Calculated properties

Ge(100)-(2×1), with one H on each dimer atom, etch step (*Ge)2(*GeH)GeF + HF(g) → (*Ge)2GeF2 + *GeH2 (HF breaking the Ge-Ge dimer bond), 1.28 nm² cell by transition-state theory on HSE06-D3(BJ)//r²SCAN+rVV10 (remark: r2SCAN+rVV10 missed its lab check on barriers) => base-10 logarithm of the first-order rate constant in s⁻¹ for reaction of the adsorbed reactant at 25 °C -12.5, base-10 logarithm of the first-order rate constant in s⁻¹ for reaction of the adsorbed reactant at 250 °C -1.6, base-10 logarithm of the first-order rate constant in s⁻¹ for reaction of the adsorbed reactant at 600 °C 4.2
α-cristobalite SiO2(101) with a single-silanol density of 4.9 nm⁻², reaction Sn-O-H* + LaCp3 → Sn-O-La(C5H5)2* + CpH (next cycle's ligand exchange; following O-H* + SnCl4 → O-SnCl3* + HCl and then O-SnCl3* + H2O → O-SnCl2(OH)* + HCl and then O-SnCl2(OH)* + H2O → O-SnCl(OH)2* + HCl and then O-SnCl(OH)2* + H2O → O-Sn(OH)3* + HCl; the grafted Sn is bonded to one O and one OH of the surface), periodic cell with a 1.63 nm² cross section by transition-state theory on r²SCAN+rVV10 (remark: this method missed its lab check on barriers; the products lie above the transition state; the starting surface has a lower form) => log10 of the first-order rate constant in s⁻¹ for barrier crossing from the adsorbed state at 100 °C 2.9, log10 of the first-order rate constant in s⁻¹ for barrier crossing from the adsorbed state at 200 °C 5.0, log10 of the first-order rate constant in s⁻¹ for barrier crossing from the adsorbed state at 300 °C 6.3, log10 of the first-order rate constant in s⁻¹ for barrier crossing from the adsorbed state at 400 °C 7.2
β-Si3N4(0001) with 6.0 NH2 and 6.0 NH per nm², etch step (*N)2(*NH)SiF + HCl(g) + NH3(g) → (*N)2SiClF···*NH2 + NH3(g) (HCl adding across the Si-N back bond (to *NH), with NH3 as the proton's relay), 1.50 nm² cell by transition-state theory on HSE06-D3(BJ)//r²SCAN+rVV10 with a ωB97M-V cluster correction (remark: r2SCAN+rVV10 missed its lab check on barriers; a higher saddle may lie on the way; a proton is already shared or passed in the adsorbed state; the saddle covers only a later part of the step) => base-10 logarithm of the first-order rate constant in s⁻¹ for reaction of the adsorbed reactant at 25 °C -36.0, base-10 logarithm of the first-order rate constant in s⁻¹ for reaction of the adsorbed reactant at 250 °C -15.1, base-10 logarithm of the first-order rate constant in s⁻¹ for reaction of the adsorbed reactant at 600 °C -4.0